DFT results

| compound | system | theory | remark | result |
|---|---|---|---|---|
| 6-cation-layer brookite TiO2(100) slab in vacuum | Miller indices based on a 9.2 × 5.4 × 5.1 Å unit cell, each surface carrying 1 extra O in peroxide form per 28 Å² cell | one-shot HSE06 on r²SCAN+rVV10 orbitals and geometries | this method missed its lab check; the k-mesh can miss a band edge | ionisation energy (from the bulk band edge, mean of both faces) 8.82 eV |
| vacuum-separated ZrO2 (110) slab containing 3 cation planes and constructed from the nonpolar orthorhombic structure (space group Pbcn) | pristine surface, indexed using lattice parameters 5.0, 5.6 and 5.2 Å | r²SCAN+rVV10 | the same calculation in HSE06 missed its lab check; the Pbcn crystal isn't quite a minimum; it may have no barrier to the lower form; only metastable; the k-mesh can miss a band edge | ionisation energy (from the bulk band edge, mean of both faces) 6.66 eV |
| polar o-phase (Pca21) Hf0.5Zr0.5O2 (010) film with 5 layers of metal ions and vacuum on both sides | adsorbate-free, polar along c, Hf and Zr ordered in alternate layers | HSE06 on r²SCAN+rVV10 geometries | not checked against measurements; the k-mesh can miss a band edge | ionisation energy (face with the higher vacuum level) 8.18 eV; ionisation energy (face with the lower vacuum level) 7.87 eV; electron affinity (face with the higher vacuum level) 3.17 eV; electron affinity (face with the lower vacuum level) 2.87 eV; calculated band gap (counting any surface states) 5.00 eV |
| polar o-phase (Pca21) HfO2 (100) film with 3 layers of metal ions and vacuum on both sides | polar axis ∥ c, adsorbate-free | one-shot HSE06 on r²SCAN+rVV10 orbitals and geometries | this method missed its lab check; it may have no barrier to the lower form; only metastable; the k-mesh can miss a band edge | ionisation energy (from the bulk band edge, mean of both faces) 8.35 eV |
| unsupported (0001) nanosheet of 5 cation layers taken from the wurtzite polymorph of AlN (P6_3mc) | bare, faces named by its polarization as cut | r²SCAN+rVV10 | not checked against measurements; the film left that phase as it relaxed, and what it became depends on the search; the k-mesh can miss a band edge | ionisation energy (polarization's positive face) 5.48 eV; ionisation energy (polarization's negative face) 5.52 eV; electron affinity (polarization's positive face) 1.18 eV; electron affinity (polarization's negative face) 1.22 eV; calculated band gap (counting any surface states) 4.30 eV |
| unsupported (10-10) nanosheet of 8 cation layers taken from the wurtzite polymorph of ZnO (P6_3mc) | no adsorbates | r²SCAN+rVV10 | not checked against measurements; the k-mesh can miss a band edge | ionisation energy (mean of both faces) 5.92 eV; electron affinity (mean of both faces) 4.89 eV; calculated band gap (counting any surface states) 1.03 eV |
| free-standing α-Ga2O3(10-10) slab (corundum, R-3c) with 7 cation layers | pristine surface, indexed using lattice parameters 5.0, 5.0 and 13.4 Å | r²SCAN+rVV10 | the same calculation in HSE06 missed its lab check; the k-mesh can miss a band edge | ionisation energy (from the bulk band edge, mean of both faces) 7.95 eV |